We ran hybrid DFT (HSE06) on IrGe₂ (#225) (remark: doubtful: it includes the strain energy of another functional's geometry) and found that its ΔE_f is -0.3 eV/atom.
We ran vdW-DF2 on MgZn2SSe2 (Cmc21) and found that its ΔE_f is -1.1 eV/atom.
When BaMnGa2Ge (P4/mmm) is calculated with MACE-MPA-0 (machine-learned potential), the ΔE_f is -0.3 eV/atom.
When TlInBi₂O₈ (#12) is calculated with SevenNet-0 (machine-learned potential), the ΔE_f is -0.8 eV/atom.
When ordered Sn₀.₅Ge₀.₅S₀.₅Te₀.₅ (#160) is calculated with vdW-DF-C09 (remark: doubtful: it includes the strain energy of another functional's geometry), the ΔE_f is -0.4 eV/atom.
We ran hybrid DFT (HSE06) on Sn₅PbC₄Ge₂ (#1) and found that its ΔE_f is 0.8 eV/atom.
When CsRbLi4Cl6 (C2/m) is calculated with PET-MAD-S 1.6 (machine-learned potential), the ΔE_f is -2.1 eV/atom.
We ran DFT (LDA) on ordered MgHf₀.₅Zr₀.₅Pt₂ (#123) and found that its ΔE_f is -1.0 eV/atom.
When Mo3WC4 (Cm) is calculated with PET-OMat-S (machine-learned potential), the ΔE_f is 0.2 eV/atom.
We ran PET-MAD-S 1.6 (machine-learned potential) on La2PtCuZn4 (Amm2) and found that its ΔE_f is -0.5 eV/atom.
We ran PET-MAD-S 1.6 (machine-learned potential) on Cu₂ZnSiS₂Te₂ (#5) and found that its ΔE_f is -0.4 eV/atom.
When MgAuIn (#216) is calculated with RPA@r²SCAN, the ΔE_f is -0.4 eV/atom.
We ran SevenNet-0 (machine-learned potential) on LiPbCl₃ (#6) and found that its ΔE_f is -1.5 eV/atom.
We ran hybrid DFT (HSE06) on Zr2InAl (P4/mmm) and found that its ΔE_f is -0.5 eV/atom.
When Y3ZnCu2 (P4/mmm) is calculated with DFT (r2SCAN), the ΔE_f is -0.3 eV/atom.
When fergusonite lutetium niobate (#15) is calculated with optB88-vdW (remark: doubtful: it includes the strain energy of another functional's geometry), the ΔE_f is -3.5 eV/atom.